{"compound": "orthorhombic Pb2CoLa", "space_group": "Cmcm", "method": "MS-PBEl", "remark": "doubtful: it includes the strain energy of another functional's geometry", "ΔE_f [eV atom⁻¹]": -0.25}
{"compound": "monoclinic HgCd5O6", "space_group": "C2/m", "method": "PBEsol", "calculated band gap [eV]": 0.00}
{"compound": "orthorhombic Sn4Pd", "space_group": "Ccce", "system": "+1% axial strain in the [100] direction", "method": "LAK", "remark": "doubtful", "DOS near E_F (about ±0.2 eV) [states/eV per atom]": 0.365}
{"compound": "trigonal TiK2N2", "space_group": "P-3m1", "system": "(0001) biaxial strain, ε = +1.2%", "method": "r2SCAN+rVV10", "calculated band gap [eV]": 0.00}
{"compound": "Na2Zn2SbAs", "space_group": "P-4m2", "method": "SevenNet-l3i5 (machine-learned potential)", "V/N [A^3/atom]": 23.4}
{"compound": "ZrVTi2Si4", "space_group": "Pmmm", "method": "PET-OMat-S (machine-learned potential)", "lowest optical phonon frequency at Γ (imaginary shown as negative) [cm-1]": -101.6}
{"compound": "Hf2MnNi3", "space_group": "R-3m", "method": "PBEsol+DMFT", "long-time d-shell moment in the paramagnet (maximum over sites) [μB]": 2.404, "largest equal-time local magnetic moment of any d shell [μB]": 2.895}
{"compound": "orthorhombic AgHS", "space_group": "Pmc21", "method": "PBEsol", "calculated band gap [eV]": 1.03}